First-principles data

Ba3In2O5Cl2 [I213, No. 199], gap: G0W0 | the Bethe-Salpeter equation (on r2SCAN's bands, from G0W0's gap) | theoretical photon energy of the first bright exciton (counted from G0W0's gap) 4.44 eV
S3O8 [P1, No. 1], gap: G0W0 | the Bethe-Salpeter equation (on r2SCAN's bands, from G0W0's gap) | theoretical photon energy of the first bright exciton (counted from G0W0's gap) 5.66 eV
tin tungsten oxide (SnWO4) [P21/c, No. 14], gap: G0W0 | the Bethe-Salpeter equation (on r2SCAN's bands, from G0W0's gap) | theoretical photon energy of the first bright exciton (counted from G0W0's gap) 3.30 eV
yttrium tungsten oxide (Y2WO6) [P2/c, No. 13], gap: G0W0 | the Bethe-Salpeter equation (on r2SCAN's bands, from G0W0's gap) | theoretical photon energy of the first bright exciton (counted from G0W0's gap) 4.43 eV
CsTaB2O6 [Pmn21, No. 31], gap: G0W0 | the Bethe-Salpeter equation (on r2SCAN's bands, from G0W0's gap) | theoretical photon energy of the first bright exciton (counted from G0W0's gap) 5.53 eV
RbNbB6O12 [R-3c, No. 167], gap: G0W0 | the Bethe-Salpeter equation (on r2SCAN's bands, from G0W0's gap) | theoretical photon energy of the first bright exciton (counted from G0W0's gap) 5.17 eV
Si(OH)2F2 [P21/c, No. 14], gap: G0W0 | the Bethe-Salpeter equation (on r2SCAN's bands, from G0W0's gap) | theoretical photon energy of the first bright exciton (counted from G0W0's gap) 9.87 eV
barium scandium tungsten oxide (Ba3Sc2WO9) [P-3m1, No. 164], gap: G0W0 | the Bethe-Salpeter equation (on r2SCAN's bands, from G0W0's gap) | theoretical photon energy of the first bright exciton (counted from G0W0's gap) 4.29 eV
K2Si2O5 [R32, No. 155], gap: G0W0 | the Bethe-Salpeter equation (on r2SCAN's bands, from G0W0's gap) | theoretical photon energy of the first bright exciton (counted from G0W0's gap) 6.53 eV
Cs2Ge3O7 [P-421m, No. 113], gap: G0W0 | the Bethe-Salpeter equation (on r2SCAN's bands, from G0W0's gap) | theoretical photon energy of the first bright exciton (counted from G0W0's gap) 4.89 eV
KH4ClF4 [P4/nbm, No. 125] | the Bethe-Salpeter equation (on r2SCAN's bands, from G0W0's gap) | theoretical photon energy of the first bright exciton (counted from G0W0's gap) 8.35 eV
vacancy-ordered double perovskite Cs2TiCl6, gap: G0W0 | the Bethe-Salpeter equation (on r2SCAN's bands, from G0W0's gap) | theoretical photon energy of the first bright exciton (counted from G0W0's gap) 3.30 eV
strontium chloride (SrCl2) [P4/nmm, No. 129], gap: G0W0 | the Bethe-Salpeter equation (on r2SCAN's bands, from G0W0's gap) | theoretical photon energy of the first bright exciton (counted from G0W0's gap) 6.85 eV
K2CdGe2F12 [R3m, No. 160], gap: G0W0 | the Bethe-Salpeter equation (on r2SCAN's bands, from G0W0's gap) | theoretical photon energy of the first bright exciton (counted from G0W0's gap) 8.31 eV
Rb2K2Nb2O7 [P-3m1], gap: G0W0 | the Bethe-Salpeter equation (on r2SCAN's bands, from G0W0's gap) | theoretical photon energy of the first bright exciton (counted from G0W0's gap) 4.69 eV
lithium titanium bromide (Li2TiBr6) [P-31m, No. 162], gap: G0W0 | the Bethe-Salpeter equation (on r2SCAN's bands, from G0W0's gap) | theoretical photon energy of the first bright exciton (counted from G0W0's gap) 2.30 eV
Cs2S3O6 [C2/c], gap: G0W0 | the Bethe-Salpeter equation (on r2SCAN's bands, from G0W0's gap) | theoretical photon energy of the first bright exciton (counted from G0W0's gap) 6.10 eV
K2Ga2As2O7 [Imm2], gap: G0W0 | the Bethe-Salpeter equation (on r2SCAN's bands, from G0W0's gap) | theoretical photon energy of the first bright exciton (counted from G0W0's gap) 5.02 eV
Ca2CdWO6 [R3], gap: G0W0 | the Bethe-Salpeter equation (on r2SCAN's bands, from G0W0's gap) | theoretical photon energy of the first bright exciton (counted from G0W0's gap) 4.32 eV
K2Ga2Sb2O7 [P-3m1, No. 164] | the Bethe-Salpeter equation (on r2SCAN's bands, from G0W0's gap) | theoretical photon energy of the first bright exciton (counted from G0W0's gap) 4.63 eV
barium strontium niobium oxide (Ba3SrNb2O9) [P-3m1, No. 164] | the Bethe-Salpeter equation (on r2SCAN's bands, from G0W0's gap) | theoretical photon energy of the first bright exciton (counted from G0W0's gap) 4.25 eV
barium indium oxide (BaIn2O4) [Fd-3m, No. 227], gap: G0W0 | the Bethe-Salpeter equation (on r2SCAN's bands, from G0W0's gap) | theoretical photon energy of the first bright exciton (counted from G0W0's gap) 3.61 eV
rubidium bromide (RbBr3) [Pnnm, No. 58], gap: G0W0 | the Bethe-Salpeter equation (on r2SCAN's bands, from G0W0's gap) | theoretical photon energy of the first bright exciton (counted from G0W0's gap) 4.29 eV
YIn(BO3)2 [R-3, No. 148] | the Bethe-Salpeter equation (on r2SCAN's bands, from G0W0's gap) | theoretical photon energy of the first bright exciton (counted from G0W0's gap) 6.66 eV
NASICON-type KZr2(AsO4)3, gap: G0W0 | the Bethe-Salpeter equation (on r2SCAN's bands, from G0W0's gap) | theoretical photon energy of the first bright exciton (counted from G0W0's gap) 6.32 eV
ordered NaTa0.5Nb0.5O3 [R-3, No. 148], gap: G0W0 | the Bethe-Salpeter equation (on r2SCAN's bands, from G0W0's gap) | theoretical photon energy of the first bright exciton (counted from G0W0's gap) 5.14 eV
cesium beryllium oxide (Cs2Be2O3) [P21/c, No. 14], gap: G0W0 | the Bethe-Salpeter equation (on r2SCAN's bands, from G0W0's gap) | theoretical photon energy of the first bright exciton (counted from G0W0's gap) 5.38 eV
Na2(BF4)(BH4) [P-42m, No. 111], gap: G0W0 | the Bethe-Salpeter equation (on r2SCAN's bands, from G0W0's gap) | theoretical photon energy of the first bright exciton (counted from G0W0's gap) 8.77 eV
O-form P2O5, gap: G0W0 | the Bethe-Salpeter equation (on r2SCAN's bands, from G0W0's gap) | theoretical photon energy of the first bright exciton (counted from G0W0's gap) 8.39 eV
KAlAs2O7 [P-1, No. 2] | the Bethe-Salpeter equation (on r2SCAN's bands, from G0W0's gap) | theoretical photon energy of the first bright exciton (counted from G0W0's gap) 6.22 eV
lutetium gold oxide (LuAuO2) [R-3m, No. 166], gap: G0W0 | the Bethe-Salpeter equation (on r2SCAN's bands, from G0W0's gap) | theoretical photon energy of the first bright exciton (counted from G0W0's gap) 3.76 eV
δ-AlO(OH) [Pmn21, No. 31], gap: G0W0 | the Bethe-Salpeter equation (on r2SCAN's bands, from G0W0's gap) | theoretical photon energy of the first bright exciton (counted from G0W0's gap) 8.88 eV